1. Sn vacancy in freestanding monolayer SnO: DFT-HSE06 (remark: such values missed their lab check) transition level above valence band (+1/0) 0.35 eV, transition level below conduction band (+1/0) 3.64 eV, transition level relative to the vacuum level (+1/0) -5.75 eV, transition level above valence band (0/-1) 1.54 eV, transition level below conduction band (0/-1) 2.45 eV, transition level relative to the vacuum level (0/-1) -4.56 eV